First-principles data

Q: What does r²SCAN give for Co4Al3 [I4/mmm]?
A: The average volume per atom is 12.1 Å³/atom.

Q: What does r2SCAN+rVV10 give for Pb2Zn5S7 [R3m, No. 160]?
A: The computed smallest valence-to-conduction band gap at the same k-point is 0.943 eV.

Q: What does r2SCAN+D3(BJ)-ATM give for C6H11NSe5 [P1, No. 1] (2 GPa)?
A: The electron band mass is 1.37 m_0.

Task: estimate the HISS result for HfMo2Se4Te2 [Cm, No. 8].
Answer: average DOS within approximately ±0.2 eV of the Fermi level 0.318 states/eV per atom

Task: estimate the r²SCAN result for W5Mn3 [I4/mmm, No. 139] (remark: doubtful).
Answer: formation energy 0.21 eV atom⁻¹

Q: What does GW (G₀W₀@PBEsol) give for Sb3P5O14 [P-1, No. 2]?
A: The computed smallest valence-to-conduction band gap at the same k-point is 4.831 eV.

Task: estimate the SCAN+rVV10 result for Nb7C2N5 [Immm, No. 71] (biaxial ε_∥ = +1%, (010) plane).
Answer: computed VBM–CBM gap 0.00 eV

Q: What does rev-vdW-DF2 give for In3GaTeSe2S [Cm] (Cm order with 50% unlike pairs)?
A: The formation energy is -0.46 eV atom⁻¹.

Task: estimate the MS-PBEl result for Au2CuSn4 [R-3m, No. 166] (with the lattice vectors of Au2AgSn4).
Answer: average DOS within approximately ±0.2 eV of the Fermi level 0.415 states/eV per atom

Task: estimate the HSE result for PbNiC2O6 [R-3m, No. 166] (5 GPa).
Answer: dilatation ΔV/V -5.057 %

Task: estimate the PBEsol+DMFT result for Sr2Ni2As2N [C2/m, No. 12] (-1% strain applied along the [001] axis).
Answer: largest long-lived d-shell local moment in the paramagnetic state 0.099 Bohr magnetons, max. d-shell μ_inst 1.082 Bohr magnetons and mass enhancement factor 1.241

Q: What does HSEsol give for RhNiCu3Al5 [P4mm, No. 99] (biaxial ε_∥ = +1%, (100) plane)?
A: The average DOS within approximately ±0.2 eV of the Fermi level is 0.225 states/eV per atom and the average in-plane normal stress (+ tensile, − compressive) is 1.059 GPa.

Task: estimate the SCAN+rVV10 result for ordered Hf0.5Zr0.5Fe2 [P-3m1, No. 164] (with the lattice vectors of HfTiFe4).
Answer: magnetic moment 1.18 μB/atom

Q: What does r²SCAN give for KGaOTe [Pmm2, No. 25]?
A: The formation energy is -1.15 eV atom⁻¹.

Task: estimate the vdW-DF result for YGaI2Cl2 [P-1, No. 2] (biaxial ε_∥ = +2%, (001) plane) (remark: doubtful).
Answer: reciprocal of the direction-averaged inverse hole effective mass 0.824 m_0

Q: What does GGA-PBEsol give for ordered Cd0.6Zn0.4Te [Cm, No. 8]?
A: The unit cell dimension a is 14.84 Å, the b-axis lattice constant is 4.458 Å, the unit-cell parameter c is 10.95 Å, the density ρ is 5.822 g/cm^3, the average nearest-neighbour interatomic distance is 2.683 Å and the cell angle beta (conventional cell) is 119.4 °.